- tetragonal BO4Re (space group I4_1/amd, No. 141): hybrid DFT (HSE06) Young's modulus in HSE06 316 GPa, shear modulus in HSE06 120 GPa, bulk modulus 282 GPa